{"compound": "LiGa2", "space_group": "P6_3/mmc", "system": "compare: mixture", "method": "GGA-PBEsol", "V_0 (PBEsol) [Å³ per atom]": 16.66, "E_f (PBEsol) [eV atom⁻¹]": -0.253}